Calculated properties

* unimolecular decomposition OsO3F⁻ → O⁻ + OsO2F in vacuum: ωB97M-V//ωB97X-D3(BJ) (remark: not checked against measurements) dissociation energy at 0 K 5.32 eV
* gas-phase dissociation HfCp2(OH)⁺ → HfCp(OH) + Cp⁺: ωB97M-V//ωB97X-D3(BJ) (remark: not checked against measurements; spin-contaminated) dissociation energy at 0 K 7.18 eV
* gas-phase dissociation HfCp(NMe2)2⁻ → Hf(NMe2)2 + Cp⁻: ωB97M-V//ωB97X-D3(BJ) (remark: not checked against measurements; more diffuse functions might bind the anion more; the ion is at best metastable) dissociation energy at 0 K 2.37 eV
* gas-phase dissociation AlCl2(NHMe)⁺ → AlCl(NHMe)⁺ + Cl: ωB97M-V//ωB97X-D3(BJ) (remark: not checked against measurements) dissociation energy at 0 K 3.28 eV
* gas-phase dissociation SnMe3Ph⁺ → SnMe3 + Ph⁺: ωB97M-V//ωB97X-D3(BJ) (remark: not checked against measurements) dissociation energy at 0 K 3.10 eV
* gas-phase dissociation InMe2Ph⁻ → InMePh⁻ + CH3: ωB97M-V//ωB97X-D3(BJ) (remark: not checked against measurements) dissociation energy at 0 K 1.68 eV
* gas-phase dissociation GeCl3(StBu)⁺ → GeCl3⁺ + StBu: ωB97M-V//ωB97X-D3(BJ) (remark: not checked against measurements) dissociation energy at 0 K 2.45 eV
* unimolecular decomposition ZrO(OH)⁻ → O⁻ + Zr(OH) in vacuum: ωB97M-V//ωB97X-D3(BJ) (remark: not checked against measurements) dissociation energy at 0 K 7.27 eV
* the gas-phase dissociation PtOF2⁺ → PtOF⁺ + F: ωB97M-V//ωB97X-D3(BJ) (remark: not checked against measurements) dissociation energy at 0 K 2.52 eV
* gas-phase dissociation ZrCpMe3⁻ → ZrCpMe2 + CH3⁻: ωB97M-V//ωB97X-D3(BJ) (remark: not checked against measurements) dissociation energy at 0 K 3.13 eV
* gas-phase dissociation AlMe(dmae)⁻ → AlMe + dmae⁻, dmae: 2-dimethylaminoethoxo: ωB97M-V//ωB97X-D3(BJ) (remark: not checked against measurements) dissociation energy at 0 K 2.60 eV
* the gas-phase dissociation CH3CO⁺ → CMe⁺ + O, parent molecule: acetyl radical: ωB97M-V//ωB97X-D3(BJ) (remark: not checked against measurements) dissociation energy at 0 K 9.22 eV